Computed values

* (0001)-oriented PtRh2 surface [No. 164], 6.6 Å film: HSE03+SOC electronic DOS in a window of about ±0.2 eV centered on the Fermi energy 1.392 states/eV per atom
* As2BiSr5 [No. 140], neutral Sr-site vacancy (3-fold site), 32-atom cell: optB88-vdW electronic DOS in a window of about ±0.4 eV centered on the Fermi energy 0.249 states/eV per atom
* (10-10)-oriented PtSc6Te2 surface [No. 189], 6.7 Å film: r2SCAN+SOC workfunction 3.32 eV
* CHf3SiTa [No. 39]: DFT-r2SCAN elastic Debye temperature θD 401.7 K
* 1T-HfS2 [No. 164]: DFT-HSE06 computed largest Eg near the Fermi energy 1.852 eV, computed energy of the lowest unoccupied state relative to the highest occupied state 1.852 eV [expt.: band gap = 1.96 eV (n-type)]
* MnO2S2Sr2Zn [No. 8], Hg atom occupying a Zn lattice site, 1 in 4: SOGGA total spin magnetic moment of the cell 0.000 μB, highest spin magnetic moment among all atomic sites 4.074 μB
* (110)-oriented BiGaPt2Zr2 surface [No. 122], 8.9 Å film: DFT-PBEsol computed bandgap energy 0.00 eV
* Sn2Nb2O7 [C2/m], Ga substituting for Sn, 25% Ga: DFT-r2SCAN (remark: doubtful: differences from other cells or methods may come from unequal k-meshes, smearings or other settings) highest spin magnetic moment among all atomic sites 0.207 μB
* (10-11)-oriented CuNi surface [No. 166], 6.4 Å film: DFT-r2SCAN total magnetic moment per atom 0.36 Bohr magnetons per atom
* Ca2Ir4Si3Ta [No. 115]: TM electronic DOS in a window of about ±0.4 eV centered on the Fermi energy 0.510 states/eV per atom
* GeS5Sr4 [No. 79], neutral S-site vacancy (6-fold site), 40-atom cell, from the pure elements: PET-OMAD-S (machine-learned potential) defect formation enthalpy ΔHf 4.17 eV
* (11-20)-oriented ordered Ag3In0.5Al0.5 surface [No. 148], 3.8 Å film: DFT-HSE06 workfunction 4.25 eV
* In3ScTi3 [No. 176]: PET-MAD-S 1.6 (machine-learned potential) heat of formation -0.25 eV/atom
* Au3C6KNa2 [No. 12]: DFT-PBEsol heat of formation 0.31 eV/atom
* Sr3InO [Pmma], neutral O vacancy, 30-atom cell: DFT-r2SCAN electronic DOS in a window of about ±0.4 eV centered on the Fermi energy 0.581 states/eV per atom
* In2GaAl3Sb6 [Pm], neutral Ga-on-In antisite (site 1 of 2), 24-atom cell, from the pure elements: AM05 (remark: doubtful: it includes the strain energy of another functional's geometry) defect formation enthalpy ΔHf -0.05 eV